compound & symmetry & case & functional & result \\
\hline
GeSe & Cmcm & start: HSE06 & G₀W₀@HSE06 with spin-orbit coupling & G₀W₀ margin of the topological class 0.38 eV; E_inv (G0W0, negative for inverted bands) 0.38 eV \\
HoCu3CrTi3O12 & P1 & - & r²SCAN+U & average volume per atom 11 Å³ per atom \\
rutile PtO2(310) surface & P42/mnm & - & DFT-r2SCAN & WF 6.6 eV \\
CdAl3As3Se & R3m & - & DFT-r2SCAN & heat of formation -0.6 eV per atom \\